Calculated properties

Within r2SCAN (VASP, on a learned potential's structure, cutoff ev: 450, mesh ang: 32, semicore: True), a (10-12) grain boundary in Ru with P in hole 2 is found to have a segregation energy per point defect of -1.11 eV.

Within r2SCAN (VASP, relaxed), the P-on-Si substitution with 4 Ti and 4 Si neighbours in the film of the a-Ti0.33Si0.67-on-Si contact (site 12, sample 1) is found to have a segregation energy ΔE_seg vs. bulk of -0.66 eV, a ΔSBH for electrons of 0.031 eV and a ΔV on dopant incorporation of -0.495 Å^3.

phosphorus migrating along Si⁰-Si¹⁺-O at a rough interface between (001)-oriented silicon and SiO2 (entry no. 29, 2.36 Å Si-Si bond, 144° Si-O-Si angle) was studied in HSE06 (CP2K, on relaxed structures, arrangements: 3), where its site energy difference (final site minus initial site) equals -0.170 eV.

a Σ11(113) grain boundary in iridium with silicon replacing the host atom at the small-volume site was studied in r2SCAN (VASP, on a learned potential's structure, cutoff ev: 450, mesh ang: 32), where its segregation energy per point defect equals -0.35 eV.

Within r2SCAN (our DFT code, on VASP's structure), P substituting for Si in plane 2 (site 1, 4 Si neighbors) at the a-Ni0.50Si0.50/Si interface, sample 3 is found to have a segregation energy ΔE_seg vs. bulk of -0.99 eV and a ΔSBH for electrons of -0.561 eV.

Within r2SCAN (CP2K, on a learned potential's structure, mesh ang: 28, transmission mesh ang: 130), a Σ27(115) grain boundary in Cu with S at interstitial site 1 and substitutional C at the loose site is found to have a RA of 0.915 fΩ m².

Within r2SCAN (VASP, unrelaxed, k points: 2), substitutional B on Si site 2 (2 Ge and 2 Si neighbors) in layer 3 of the a-Ti0.62(Si,Ge)0.38/Si0.5Ge0.5 interface (sample 1) is found to have a segregation energy ΔE_seg vs. bulk of -0.19 eV and a ΔSBH for electrons of 0.429 eV.

Si-site Ga at the junction of amorphous Ti0.50Si0.50 with Si (sample no. 23, layer 1, site no. 1, local environment: 1 Ti, 4 Si) was studied in r2SCAN meta-GGA, where its ΔV on dopant incorporation equals -0.175 Å^3, its residual energy E_res after removing the dopant equals -5e-05 eV and its magnitude of the residual volume change ΔV_res after dopant removal equals 0.0062 Å^3.

Within HSE06 with spin–orbit coupling, Al for Si in the film (site 1, with 2 Mo and 2 Si as neighbours) at a contact of amorphous Mo0.33Si0.67 on Si, sample 3 is found to have a segregation energy ΔE_seg vs. bulk of -1.67 eV and a ΔSBH for electrons of -0.102 eV.

Within r2SCAN (VASP, relaxed, k points: 4), the As-on-Si substitution with 4 Ti and 4 Si neighbours in the film of the a-Ti0.50Si0.50-on-Si contact (site 10, sample 6) is found to have a segregation energy ΔE_seg vs. bulk of -0.43 eV, a ΔSBH for electrons of -0.01 eV and a ΔV on dopant incorporation of 2.31 Å^3.

Within HSE06 (CP2K, on relaxed structures), the Si hop along the Si³⁺–O–Si³⁺ bridge in model B of the SiO2/Si(110) interface (across 27, ∠Si–O–Si = 138°) is found to have a formation energy with the atom's chemical potential taken in crystalline Si of 1.91 eV.

Within r2SCAN (our DFT code, on a learned potential's structure, grain ang: 18, mesh ang: 32, relaxed ang: 11), the Mo Σ3(111) GB with interstitial S at site 1 is found to have a segregation energy per point defect of -2.22 eV and an interfacial energy of the grain boundary of -0.0400 J/m^2.